Calculated properties

According to r2SCAN+D4, Po$_{2}$TeSe$_{6}$ in C2/m has a magnetic moment of 0.00 μB per atom. According to r²SCAN, ThAl12 in I4/mmm has a bulk modulus of 93 GPa. At the RPBE level, the (01$\bar{1}$1) germanium ditelluride surface in P$\bar{3}$m1 shows an adsorption energy of H by RPBE of 0.28 eV. According to r2SCANh, Ba2FeNbO6 in Fm-3m has a calculated least direct gap of 2.98 eV, a density of 6.51 g/cm³ and an energy above competing phases of -32 meV/atom. At the r2SCAN+rVV10, against HSE06's band edges level, Rb vacancy in Rb4SnO3 in Pbca shows a defect's acceptor level, above the valence-band top of 0.80 eV and a defect's deepest level, from the nearer band edge of 0.80 eV. According to a search for surface states (r2SCAN+rVV10), chalcopyrite cadmium tin phosphide (remark: may differ on a face or cut of like energy) has a calculated reach of empty surface states into the gap of 0.00 eV, a calculated reach of filled surface states into the gap of 0.00 eV and a calculated part of the gap that surface states fill of 0.00 eV. At the r²SCAN level, interstitial N in ZrNbNi6 in P4/mmm (remark: with one Ni atom pushed out of its site) shows a binding energy of one added N atom of 1.04 eV and a volume that one added N atom takes up of 10.9 Å³. At the r²SCAN level, GaTi$_{4}$N$_{3}$ in P6$_{3}$/mmc (anion: N) shows an energy of hydrolysis to NH3 of -1.12 eV per H₂O. According to HSE, CaAl2Se2S2 in Cccm has a volume of 23.7 Å³ per atom. At the r2SCAN+D4 level, HoSbTe3 in R-3m shows a density of 6.54 g/cm³ and an energy above competing phases of 45 meV/atom. At the RPBE level, the (101) copper germanium telluride surface in Imm2 (remark: relaxed again to a volume 9% larger than its try's) shows an adsorption energy of OH by RPBE of 0.10 eV, an adsorption energy of OOH by RPBE of 3.46 eV and an adsorption energy of OH less that of OOH by RPBE of -3.363 eV. According to r²SCAN, the (0001) surface of D024 HfPt3 in P63/mmc has an adsorption energy of CO by r2SCAN of -1.841 eV.